When GeSe (space group #139) (at 2 GPa) is calculated with TM, the near-Fermi-level density of states (DOS, window half-width ≈ 0.2 eV) is 0.159 states/eV per atom and the Fermi velocity averaged over the Fermi surface is 6.070 10⁵ m/s.
We ran rev-vdW-DF2 on Si2CGe (space group #31) (+2.4% uniaxial strain along [010]) and found that its near-Fermi-level density of states (DOS, window half-width ≈ 0.2 eV) is 0.170 states/eV per atom.